tungsten(VI) oxide (P2_1/c), Ga substituting for W / DFT-r2SCAN / number of singly occupied orbitals in the +2 charge state 1 / number of singly occupied orbitals in the +1 charge state 0.0 / number of singly occupied orbitals in the 0 charge state 1 / number of singly occupied orbitals in the -1 charge state 0.0 / number of singly occupied orbitals in the -3 charge state 0.0
CuAu-ordered Ga0.5Al0.5As, Ta substituting for Al, ordered alloy / DFT-r2SCAN (remark: the spin is unsure) / number of singly occupied orbitals in the +2 charge state 0.0 / number of singly occupied orbitals in the +1 charge state 1 / number of singly occupied orbitals in the 0 charge state 2 / μ_Ta in the PAW sphere at defect charge state q = +1 0.62 Bohr magnetons / μ_Ta in the PAW sphere at defect charge state q = 0 1.16 Bohr magnetons